DFT-PBEsol run on TaZrCoSi2 (space group C2/m) finished: computed band gap = 0.0 eV
DFT-r2SCAN run on InScS₂ (space group R3m), 2 GPa finished: volume = 22 Å³/atom
DFT-HSE06 run on Mg2Ta2O7 (space group C2/m) finished: computed band gap = 5.4 eV
DFT (LDA) run on titanium(III) nitride (space group F4̄3m) (remark: doubtful: it includes the strain energy of another functional's geometry) finished: formation energy = -1.7 eV/atom [measured: TiN (NaCl type, Fm-3m): formation enthalpy -336 kJ/mol (298 K)]
HISS run on La5Pb2O12 (space group C2/m) finished: D(E) averaged from about 0.4 eV below to about 0.4 eV above E_F = 0.552 states/eV per atom
DFT-PBEsol run on NbZrO₄ (space group R3̄m), uniaxially strained by -1% along [0001] finished: computed band gap = 0.0 eV
PBEsol+DMFT run on InMn₂CuS₄ (space group I4̄2m) finished: long-time d-shell moment in the paramagnet (maximum over sites) = 4.778 Bohr magnetons, largest instantaneous d-shell moment m_inst = 4.801 Bohr magnetons
PET-MAD-S 1.6 (machine-learned potential) run on InAg₂CuLa₄ (space group R3̄m) finished: G_H = 12.49 GPa, VRH Young's modulus = 34.72 GPa, c11 = 69.90 GPa, c12 = 49.21 GPa, c13 = 37.63 GPa, c33 = 84.16 GPa
PBEsol+DMFT run on Al₄NiCoW₂ (space group P4mm) finished: long-time d-shell moment in the paramagnet (maximum over sites) = 0.169 Bohr magnetons, largest instantaneous d-shell moment m_inst = 1.328 Bohr magnetons, effective mass enhancement = 1.115
PET-MAD-S 1.6 (machine-learned potential) run on Au3AlSbP (space group P21/m) finished: bulk modulus = 83 GPa
HSE06+D3 run on CTe2 (space group Cmce), at 0.5 GPa finished: computed band gap = 1.1 eV
DFT-r2SCAN run on WRuO₅ (space group C2/c) finished: D(E) averaged from about 0.4 eV below to about 0.4 eV above E_F = 0.519 states/eV per atom